Crystal & Case & Method & Remark & Result \\
\hline
reaction Al(Me-amd)Cl2* → Al(Me-amd)Cl* + Cl* on Al/Cu-terminated θ-CuAl2(101) & Me-amd: N,N'-dimethylacetamidinate & r2SCAN+rVV10//rev-vdW-DF2 & the same calculation in rev-vdW-DF2 missed its lab check; an earlier saddle may be higher; no saddle was found on the path & top of the proposed energy profile, referenced to the adsorbed reactant 0.07 eV; apparent activation energy along the proposed path, relative to the reactant in the gas phase -1.73 eV \\
Al(CH$_{3}$)F$_{2}$* dissociation into AlF$_{2}$* and CH$_{3}$* on Mo(110) & - & RPBE//rev-vdW-DF2 & no saddle, as the path falls straight to the products & top of the proposed energy profile, referenced to the adsorbed reactant 0.44 eV; apparent activation energy along the proposed path, relative to the reactant in the gas phase -0.63 eV \\
reaction Ni(iPr-amd)2* → Ni(iPr-amd)* + iPr-amd* on Ni/Si-terminated NiSi(111) & iPr-amd: N,N'-diisopropylacetamidinate & RPBE//rev-vdW-DF2 & the surface itself rearranges; no saddle was found on the path & top of the proposed energy profile, referenced to the adsorbed reactant 0.70 eV; apparent activation energy along the proposed path, relative to the reactant in the gas phase 0.59 eV \\
surface reaction Si$_{3}$H$_{8}$* → SiH$_{3}$SiH$_{2}$* + SiH$_{3}$* over Si-terminated tetragonal MoSi$_{2}$(112) pre-covered by 14.5 F atoms per square nanometre & simulation cell of 1.24 nm² in the surface plane & rev-vdW-DF2 & this method missed its lab check on clean surfaces' barriers; the surface itself rearranges; the layer rearranges into a lower form than its reference; the layer has a lower arrangement that the search missed; counts from the reactant's rearranged layer; may include a further rebuilding of the surface; no saddle, and the path may rise further & top of the proposed energy profile, referenced to the adsorbed reactant 2.55 eV \\
reaction Al(N(CH3)2)2(acac)* → Al(N(CH3)2)2* + acac* on Al/Cu-terminated η2-CuAl(001) (axes b < c < a) & acac: acetylacetonate & optB88-vdW//rev-vdW-DF2 & the same calculation in rev-vdW-DF2 missed its lab check; no saddle, and the path may rise further & top of the proposed energy profile, referenced to the adsorbed reactant 1.43 eV; apparent activation energy along the proposed path, relative to the reactant in the gas phase -2.00 eV \\
CoH(PF$_{3}$)$_{4}$* → Co(PF$_{3}$)$_{4}$* + H* on Co/Si-terminated CoSi(100) with 10.2 H/nm² preadsorbed & simulation cell of 1.56 nm² in the surface plane & r2SCAN+rVV10//rev-vdW-DF2 & the same calculation in rev-vdW-DF2 missed its lab check on clean surfaces' barriers; the barrier may be too high, as the path starts above the reactants' lowest state; no saddle, and the path may rise further; the slab's lower magnetic state isn't used & top of the proposed energy profile, referenced to the adsorbed reactant 0.59 eV; apparent activation energy along the proposed path, relative to the reactant in the gas phase -0.07 eV \\
dissociation of SiClN(C(CH$_{3}$)(NCH(CH$_{3}$)$_{2}$))(CH(CH$_{3}$)$_{2}$)* into SiN(C(CH$_{3}$)(NCH(CH$_{3}$)$_{2}$))(CH(CH$_{3}$)$_{2}$)* and Cl* on Co/Si-terminated CoSi$_{2}$(110) & - & rev-vdW-DF2 & this method missed its lab check; an earlier saddle may be higher; no saddle was found on the path & top of the proposed energy profile, referenced to the adsorbed reactant 0.45 eV \\
reaction Mo(NH3)Cp2* → Mo(NH3)(Cp)* + (Cp)* on Mo/N-terminated β-Mo2N(001) & - & rev-vdW-DF2 & this method missed its lab check; an adsorbate's ring lies on the surface, and has nearly left its metal; the barrier may be far too high, as the path may not begin at the reactant's lowest pose; no saddle was found on the path & top of the proposed energy profile, referenced to the adsorbed reactant 0.43 eV \\
Ru(dmbd)(CO)$_{3}$* → Ru(CO)$_{3}$* + dmbd* step on a ruthenium(10-15) surface precovered with 5.9 CO per nm² & 1.69 nm² cell, dmbd: 2,3-dimethylbutadiene & RPBE//rev-vdW-DF2 & no saddle was found on the path & top of the proposed energy profile, referenced to the adsorbed reactant 0.79 eV \\
dissociation of adsorbed O$_{3}$ into adsorbed O$_{2}$ and O on Ir(111) at an EtCp precoverage of 1.2 nm⁻² & simulation cell of 1.61 nm² in the surface plane & r2SCAN+rVV10//rev-vdW-DF2 & the same calculation in rev-vdW-DF2 missed its lab check on clean surfaces' barriers; an adsorbed state may be short-lived; it may split as it lands; no saddle, as the path falls straight to the products & top of the proposed energy profile, referenced to the adsorbed reactant 0.07 eV \\
decomposition of surface-bound SiBrI$_{2}$ to surface-bound SiBrI and I on Si-terminated ZrSi$_{2}$(021) (c < a < b) & - & RPBE//rev-vdW-DF2 & no saddle, as the path falls straight to the products; the top lies below the separated reactants or products & top of the proposed energy profile, referenced to the adsorbed reactant -0.02 eV \\
reaction AlH(CH3)2* → AlH(CH3)* + CH3* on Al-terminated RuAl(100) precovered with 3.1 (Cp) per nm² & simulation cell of 1.61 nm² in the surface plane & optB88-vdW//rev-vdW-DF2 & the same calculation in rev-vdW-DF2 missed its lab check on clean surfaces' barriers; an adsorbed state may be short-lived; no saddle, and the path may rise further & top of the proposed energy profile, referenced to the adsorbed reactant 0.63 eV \\
the reaction SiH3CH3* → SiH2CH3* + H* on Si-terminated TaSi2(10-12) precovered with 6.5 I per nm² & 1.53 nm² cell & r2SCAN+rVV10//rev-vdW-DF2 & the same calculation in rev-vdW-DF2 missed its lab check on clean surfaces' barriers; the surface itself rearranges; an adsorbed state may be short-lived; the barrier may be far too high, as the path may not begin at the reactant's lowest pose; the layer rearranges into a higher form than its reference, and a lower one may exist; the search may have missed a lower arrangement of the layer; the barrier may be far too high, as the top wasn't joined to the reactant; getting through the layer probably has a higher barrier; no saddle, as the path falls straight to the products & top of the proposed energy profile, referenced to the adsorbed reactant 1.30 eV \\